Calculated properties

clean copper (111) surface, reaction AlMe* → Al* + Me* (further dissociation; following AlMe3 → AlMe2* + Me* and then AlMe2* → AlMe* + Me*; the grafted Al is bonded to three Cu of the surface), 0.88 nm² cell by transition-state theory on r²SCAN+rVV10 (remark: not checked against measurements) -> log10 of the rate constant of crossing the barrier in s⁻¹ (100 °C) -9.1, log10 of the rate constant of crossing the barrier in s⁻¹ (200 °C) -4.6, log10 of the rate constant of crossing the barrier in s⁻¹ (300 °C) -1.7, log10 of the rate constant of crossing the barrier in s⁻¹ (400 °C) 0.4
gas-phase dissociation TeH(NHtBu) → TeH + NHtBu by ωB97M-V//ωB97X-D3(BJ) (remark: not checked against measurements) -> bond dissociation energy at 0 K 1.91 eV
ordered In0.5Al0.5P (P-4m2), substitutional palladium impurity at the indium site (Pd_In) by DFT-r2SCAN -> Bader charge of the Pd atom (defect charge +1) 0.01 e, Bader charge of the Pd atom (defect charge 0) 0.01 e, Bader charge of the Pd atom (defect charge -2) -0.09 e
gaseous RhH(C2H4)2(acac)(CH3), acac: acetylacetonate by ωB97X-D3(BJ) (remark: a species has a lower, rearranged form) -> dipole moment 1.68 D
amorphous oxide with a metal composition of In:Ga:Zn = 5:1:6, In atom (with a share of the trapped electrons; neighbours O at 2.11, 2.12 and 2.20 Å; nearest metal Zn at 3.06 Å; 1.71 Å from the defect) at an O vacancy with one H 2.7 Å away (charge -1; as H on metal; the missing O was bonded to 2 In and 2 Zn; the metals nearest to the vacant site are In at 1.7 Å, Zn at 1.9 Å, In at 2.0 Å, Zn at 2.7 Å and Ga at 3.6 Å) by DFT-r2SCAN (remark: a learned potential made the glass; it may ionize in a larger cell; metals trap two of the electrons, and in HSE06 such forms are almost never as stable as charge +1) -> gain of s electrons in the atom's sphere (relative to the same atom without the defect) 0.15
amorphous oxide with a metal composition of In:Ga:Zn = 2:3:1, Ga atom (with a share of the trapped electrons; neighbours O at 1.83, 1.91 and 1.94 Å; nearest metal Ga at 2.43 Å; 2.36 Å from the defect) at an O vacancy holding one H (charge -1; as H on metal; the missing O was bonded to 2 In and 1 Ga; nearest metals In at 1.6 Å, Ga at 2.4 Å, In at 2.4 Å, Ga at 2.8 Å and Zn at 3.1 Å) by r²SCAN ΔSCF (remark: not checked against measurements; a learned potential made the glass; metals trap two of the electrons, and in HSE06 such forms are almost never as stable as charge +1; without the cell's charged background, about 0.2 eV higher per unit of positive charge) -> core-level Ga 2p binding-energy shift (relative to its element's mean in the defect-free film) -0.31 eV
single Ni adatom on 4H-SiC(0001), with one H on each top Si atom by DFT-PBEsol (remark: the same calculation in r2SCAN+rVV10 missed its lab check on barriers) -> hopping diffusion barrier in the easiest direction 0.633 eV
indium gallium oxide (amorphous, 2 In per 1 Ga), O atom (bonded to 3 In and 1 Ga; 3.89 Å from the defect) at an O vacancy (charge 0; the missing O was bonded to 2 In and 1 Ga; nearest metals In at 1.7 Å, Ga at 1.9 Å, In at 2.4 Å, In at 3.4 Å and In at 3.4 Å) by DFT-r2SCAN (remark: not checked against measurements; a learned potential made the glass; it may ionize in a larger cell; with the core hole its sign may differ) -> initial-state O 1s binding-energy shift (relative to its element's mean in the defect-free film) 0.44 eV, initial-state O 1s binding-energy shift (relative to the same atom without the defect) -0.04 eV
cubic cadmium(II) telluride, substitutional bismuth impurity at the tellurium site (Bi_Te) by r²SCAN+rVV10 -> distance from the Bi atom to its nearest neighbour, Cd (charge 0) 2.80 Å, displacement of the Bi atom from the lattice site (charge 0) 0.08 Å
ClF3 adsorbed on fluorinated bixbyite In2O3(111) with 3.4 bridging F per nm², coverage 0.56 per nm², reacted: split into FCl (on O) and 2 × F (on In), 2 Cl-F bonds opened by ωB97M-V//r²SCAN+rVV10 (remark: not checked against measurements; other products may be lower) -> reactive adsorption energy from the gas (negative if exothermic) -2.92 eV
Si-terminated TaSi2(10-12) surface with one Si atom at 0.4 Å depth replaced by Sc by BEEF-vdW on rescaled rev-vdW-DF2 geometries (remark: the same calculation in rev-vdW-DF2 missed its lab check on pure metals) -> substitution energy (Sc taken from solid Sc, Si returned to solid Si) 0.03 eV, segregation energy (from the like site 4.2 Å deep, negative if this site is favored) -1.34 eV
gas-phase protolysis Ir(cod)Cp + HI → Ir(cod)I + CpH, cod: 1,5-cyclooctadiene by transition-state theory with Eckart tunneling on PBE0-D3(BJ)//ωB97X-D3(BJ) (remark: the same calculation in ωB97M-V missed its lab check on rates) -> log10 of the rate constant in cm³ molecule⁻¹ s⁻¹ (100 °C, high-pressure limit) -23.3, log10 of the rate constant in cm³ molecule⁻¹ s⁻¹ (200 °C, high-pressure limit) -21.4, log10 of the rate constant in cm³ molecule⁻¹ s⁻¹ (300 °C, high-pressure limit) -20.1, log10 of the rate constant in cm³ molecule⁻¹ s⁻¹ (400 °C, high-pressure limit) -19.2
Si3Ge (P-4m2) doped with gallium to 2.5×10²⁰ cm⁻³ (0.694% of the silicon sites), ordered alloy, periodic array of neutral dopants, site beside 2 Si and 2 Ge, at the undoped r2SCAN lattice, site symmetry mm2, no spin-orbit coupling by DFT-r2SCAN (remark: the same calculation in HSE06 missed its lab check; another form is close in energy, and other methods may prefer it) -> optical effective mass along c (undoped host with as many holes in rigid bands) 0.314 m_e, optical effective mass perpendicular to c (undoped host with as many holes in rigid bands) 0.319 m_e
InGaZnO4 (P2/m), Li on Zn's site next to Li on Zn's site, Ga and Zn ordered in rows, charge -1, spin 1/2, about Cs symmetry, nucleus: Zn with 4 O at 1.96 to 2.03 Å, 4.11 Å from the atom with the most spin, mean of 2 alike by DD-PBE0 on HSE06 geometries (remark: the isotropic part lacks core polarization) -> isotropic ⁶⁷Zn hyperfine coupling a -1.10 MHz, axial ⁶⁷Zn hyperfine coupling b (A∥ = a + 2b) 0.19 MHz
tetragonal rutile tin(IV) oxide, substitutional nickel impurity at the tin site (Ni_Sn), net spin 0 μB at charge 0 and 1 μB at charge -1, in a metastable form at charge -1 by HISS (remark: a lower electronic state was found; such barriers missed their lab check, and real ones can be far lower) -> Marcus capture barrier (electron capture at charge 0) 0.57 eV, classical capture barrier from the configuration-coordinate curves (hole capture at charge -1) 0.08 eV, Marcus capture barrier (hole capture at charge -1) 0.06 eV
dehydrated a-SiO2 (strained, exposed Si sites, 1.4 free OH nm⁻²), surface O atom (bonded to 2 Si, and to Mg of the adsorbate; 0.5 Å below the adsorbate-free surface's top heavy atom) beside intact adsorbed MgCp2, coverage 0.69 per nm² by r²SCAN on r²SCAN+rVV10 geometries (remark: one small patch, and a learned potential made the glass; the surface is metastable, as it has a lower form; partly dissociated, with a bond stretched by over 18%; at best metastable, as a reacted form is lower) -> Bader charge of O (ground state) -1.62 e, Bader charge of O (with the core hole, counting its charge) -0.94 e